First-principles data

According to PBE0-D3(BJ)/SMD//B3LYP-D4, B–O bond scission by HF(aq) in the B(OH)2-OSi(OH)3 cluster model of borosilicate glass (no further explicit waters, etchant at 1 mol/L, associative path) (remark: this method missed its lab check; in ωB97M-V/SMD it lies below a neighboring minimum, so is no barrier from that side) has a Gibbs energy of the first transition state relative to the separated reactants (B-F forms and H transfer, 25 °C) of 66.8 kJ/mol.
At the DD-PBE0 on HSE06 geometries level, a substitutional Rh impurity at the Zr site (Rh(Zr)) in monoclinic zirconium oxide (charge +1, spin 1, about C1 symmetry, nucleus: O with 1 Rh at 1.82 Å and 2 Zr at 2.37 to 2.43 Å, 1.82 Å from the atom with the most spin) shows an isotropic ¹⁷O hyperfine coupling a of -17.6 MHz, an axial ¹⁷O hyperfine coupling b (A∥ = a + 2b) of -20.9 MHz, a quadrupole coupling eQVzz/h of ¹⁷O of 3.25 MHz and a net spin on the atom (in its Voronoi cell) of 0.515 electrons.
According to r²SCAN molecular dynamics, one impact of a neutral 35 eV Ar atom on monolayer WSe2 (incident along the normal, aimed at a point 0.1 Å from the middle of the widest gap between the top atoms, on a line that passes 1.81 Å from Se at the top and 1.94 Å from Se at the top, slab at 0 K, depths below the host's highest atom, negative above it) (remark: one trajectory, not a mean) has a kinetic energy of the slab (at 1 fs) of 0.00 eV, a kinetic energy of the slab (at 6 fs) of 0.00 eV, a kinetic energy of the slab (at 11 fs) of 0.00 eV, a kinetic energy of the slab (at 16.2 fs) of 0.04 eV, a kinetic energy of the slab (at 21.7 fs) of 0.46 eV and a kinetic energy of the slab (at 22.9 fs) of 0.69 eV.
At the HSE06 level, the Mg–Ga complex (Mg(Al)–Ga(Al)) in alpha-aluminium oxide [R-3c] (charge 0, spin 1/2, about C1 symmetry, nucleus: Al with 6 O at 1.83 to 2.00 Å, 1.95 Å from the atom with the most spin) (remark: the isotropic part lacks core polarization) shows an isotropic ²⁷Al hyperfine coupling a of -13.5 MHz and an axial ²⁷Al hyperfine coupling b (A∥ = a + 2b) of 0.89 MHz.
At the r2SCAN level, the Mg-doped Σ3 (111)[1-10] coherent twin grain boundary of fcc Ir (substituting for Ir, 5.21 solute atoms per nm²) shows a shortest Mg-Ir distance of 2.72 Å, a Bader charge of the Mg solute of 1.64 e and an expansion normal to the boundary, relative to the clean one of 0.01 Å.
According to PBEsol on r²SCAN geometries, Bi impurity in molybdenum mononitride [Pnma] (rich limits set by the pure elements or spontaneous vacancies, ignoring other compounds) (remark: the same calculation in r2SCAN missed its lab check; the perfect host can distort, which makes this less sure; this route is in doubt) has an equilibrium activation energy of diffusion by Mo vacancies, from its most stable site (Mo-rich) of 3.26 eV and an equilibrium activation energy of diffusion by Mo vacancies, from its most stable site (N-rich) of 2.19 eV.
At the RPBE on rescaled r²SCAN geometries level, interstitial I (I(i)) diffusion in titanium(IV) carbide [Fm-3m] (at rest I takes a site of C and pushes that atom out) (remark: not checked against measurements; the small cell strains the interstitial, raising its energy; the small cell strains the saddle, raising its energy; a lower path may have been missed) shows a migration barrier for diffusion in three dimensions (without zero-point energy) of 4.95 eV and a migration barrier for diffusion in three dimensions (with zero-point energy from r2SCAN) of 4.94 eV.
According to HSE06 on r²SCAN geometries, an O atom (bonded to 1 Ga and 2 Zn at 1.82 to 1.92 Å) in non-crystalline Ga-Zn oxide of metal composition Ga:Zn = 1:1 (defect-free, quenched sample 4) (remark: such values missed their lab check; a learned potential made the glass) has a quadrupole coupling C_Q of ¹⁷O of 5.12 MHz.
At the HSE06 ΔSCF on r²SCAN geometries level, an In atom (neighbours O at 2.09, 2.19, 2.20 and 2.30 Å; H at 1.76 Å; nearest metal Ga at 3.18 Å; 1.76 Å from the defect) at an O vacancy holding one H (charge -1; as H on metal; the missing O was bonded to 1 In, 1 Ga and 2 Zn; nearest metals Ga at 1.7 Å, Zn at 1.9 Å, Zn at 1.9 Å, In at 2.6 Å and Ga at 3.2 Å) in amorphous oxide with a metal composition of In:Ga:Zn = 4:2:3 (remark: not checked against measurements; a learned potential made the glass; metals trap two of the electrons, and in HSE06 such forms are almost never as stable as charge +1; without the cell's charged background, about 0.2 eV higher per unit of positive charge) shows a core-level In 3d binding-energy shift (relative to its element's mean in the defect-free film) of 0.10 eV.
According to PBE0-D3(BJ)/SMD//B3LYP-D4 with no outer waters, the aqueous conversion of [In(C6H18N4)(H2O)2]³⁺ (distorted octahedral, singlet, ligand bound by 4 amine N) to [In(C6H18N4)(H2O)3]³⁺ (capped trigonal prismatic, singlet, ligand bound by 4 amine N) (balanced by liquid water; ligand, in any protonation state: triethylenetetramine) (remark: not checked against measurements) has a standard Gibbs energy change at 25 °C of 15.1 kJ/mol.
At the r2SCAN level, the H–S complex (H(i)–S(P)) in gallium monophosphide (charge 0) shows a Bader charge of P (one atom 6.0 Å from the defect's centre) of -0.80 e.
At the RPBE level, N diffusion along the coincidence interface of Mo(110) with β-Si3N4(0001) (matched at 15:2 surface cells, rotated by 19.5°, Si3N4 strained by 3.6% and 1.5%) (remark: the same calculation in r2SCAN missed its lab check; an idealized interface) shows an activation energy including any defect formation (along [-111]) of 2.47 eV, an activation energy including any defect formation (along [1-12]) of 2.17 eV, an activation energy in the easiest direction minus the bulk's of 1.48 eV and an activation energy in the easiest direction minus the bulk's, plus the segregation energy of -0.42 eV.
At the ωB97M-V/SMD//B3LYP-D4 level, the aqueous cleavage of the Si-H bond of Si-H at a corner of a ten-atom cage cut from silicon and capped with H, as on a (111) face (a cluster model of silicon) by HF2⁻ with NH4⁺ (3 further explicit waters, etchant at 1 mol/L, its parts already together, direct path with no adduct) (remark: this method missed its lab check) shows a gas-phase electronic part of the Gibbs energy barrier at 25 °C of 74.9 kJ/mol, a continuum solvation part of the Gibbs energy barrier at 25 °C of 4.4 kJ/mol, a zero-point part of the Gibbs energy barrier at 25 °C of -4.5 kJ/mol, a thermal enthalpy part of the Gibbs energy barrier at 25 °C of 3.6 kJ/mol and an entropic (-TΔS) part of the Gibbs energy barrier at 25 °C of 46.7 kJ/mol.
At the ωB97M-V/SMD//B3LYP-D4 level, the aqueous oxidation of the Si-Ge bond of SiH2(GeH3)-GeH3 (a cluster model of SiGe) by HO2⁻ (no further explicit waters, etchant at 1 mol/L, multistep oxidation) (remark: this method missed its lab check; the change with temperature is unreliable; another path, with a much lower barrier, may be taken instead; with so few waters the barrier may be far off; ωB97M-V's barriers for Ge and SiGe are far above those from measured etch rates) shows a Gibbs energy barrier at 80 °C (largest rise from the reactants or any minimum reached first) of 34.8 kJ/mol and a log10 of the Eyring rate per bond in s⁻¹ (80 °C, 1 mol/L of etchant) of 7.7.
According to r²SCAN+rVV10//rev-vdW-DF2, the elementary step Ni(CH2CHCH2)* + * → Ni(CH2CHCH)* + H* on Ni2Al3(10-11) with Al termination (remark: the same calculation in rev-vdW-DF2 missed its lab check) has an activation barrier from the adsorbed reactant of 1.09 eV.
According to r²SCAN ΔSCF on r²SCAN+rVV10 geometries, a surface O atom (bonded to 5 Mg, and to B of the adsorbate; 0.2 Å above the adsorbate-free surface's top heavy atom) beside intact adsorbed BF3 on bare (100) face of MgO (coverage 0.71 per nm²) (remark: its lab check passed, but had no case like this) has a core-level O 1s binding energy (from the vacuum level of the adsorbate-free surface, calibrated to one measured line) of 535.88 eV, a core-level O 1s binding-energy shift (relative to the substrate's own line) of 2.01 eV, an initial-state part of the O 1s shift (relative to the substrate's own line) of 1.51 eV and a final-state (screening) part of the O 1s shift (relative to the substrate's own line) of 0.50 eV.
According to r²SCAN+rVV10, a neutral Te atom on Ge's site in bare Ge(001)-2×1 surface (1.28 nm² cell) (remark: includes a rearrangement of the surface) has a mean length of the Te atom's bonds to the host (in the top atomic layer) of 2.73 Å.
According to DD-PBE0, chlorine substituting for oxygen in amorphous indium gallium zinc oxide (In:Ga:Zn = 3:2:1) (at an O site originally bonded to Ga at 1.89 Å, Zn at 1.94 Å, In at 2.18 Å, In at 2.49 Å, Fermi level at the conduction band minimum, against ½Cl2 and ½O2) (remark: a learned potential made the glass; not checked against measurements; one site in one model; includes a lasting rearrangement of the glass) has a formation energy (charge +1) of 2.30 eV.
At the HSE06 (partly with r²SCAN force constants) + T-matrix and Boltzmann transport level, interstitial Co in 3C-SiC [F-43m] (charge +1, 2 unpaired electrons, no free-carrier scattering) (remark: the same calculation in r2SCAN missed its lab check on dopants that give free carriers; the defect's scattering is probably a little low; leaves out scattering by the defect's spin or reorientation; may not be converged in the phonon mesh; rough, as it's largely extrapolated to long waves; from a small supercell, whose images affect the defect strongly) shows a lattice thermal conductivity at 300 K (1e21 defects/cm³) of 80.6 W/(m K).
According to HSE06 ΔSCF on r²SCAN+rVV10 geometries, a surface O atom (bonded to H and Ta, and to Al of the adsorbate; 1.0 Å below the adsorbate-free surface's top heavy atom) beside the adsorbed product of the step O-H* + AlMe2(OiPr) → O-AlMe(OiPr)* + CH4 on amorphous Ta2O5 with 4.7 OH per nm² (coverage 0.79 per nm²) (remark: its lab check passed, but had no case like this; one small patch, and a learned potential made the glass; the surface is metastable, as it has a lower form; the product may have lower forms) has a core-level O 1s binding energy (from the vacuum level of the adsorbate-free surface, calibrated to one measured line) of 537.00 eV and a core-level O 1s binding-energy shift (relative to the substrate's own line) of 1.68 eV.
According to r2SCAN, a substitutional Fe impurity at the Ga site (Fe(Ga)) in β-gallia (octahedral Ga site, charge +1, 2 unpaired electrons) has an on-site force constant of Fe (softest direction) of 25.9 eV/Å², an on-site force constant of Fe (intermediate direction) of 28.9 eV/Å² and an on-site force constant of Fe (stiffest direction) of 31.0 eV/Å².
At the r²SCAN+rVV10 level, a single Ru adatom on bare rutile TiO2(110) (remark: the adatom is metastable, as it's lower once it enters or rearranges the surface; depends on the slab's thickness) shows a distance to the nearest O atom (at its lowest site) of 1.98 Å, a height above the clean surface's outermost atom (at its lowest site) of 0.38 Å, a Bader charge (at its lowest site) of 0.52 e and a magnitude of its Hirshfeld spin moment (at its lowest site) of 0.00 μB.
At the PBE0-D3(BJ)/SMD//B3LYP-D4 level, acid hydrolysis of the Si–N bond in the silicon nitride cluster model Si(NH2)2(OH)-NHSiH3 by H3O⁺ in aqueous solution (4 further explicit waters, etchant at 1 mol/L, an alternative to the lowest path found, associative path) (remark: this method missed its lab check; ωB97M-V's Si-N barriers are far below those from measured etch rates) shows a Gibbs energy barrier at 25 °C (largest rise from the reactants or any minimum reached first) of 60.0 kJ/mol.
At the RPBE level, O diffusion along the Σ7 (321)[-111] symmetric tilt grain boundary in bcc Mo (remark: the same calculation in r2SCAN missed its lab check) shows a segregation energy from its most stable site in bulk Mo (negative if bound) of -2.23 eV.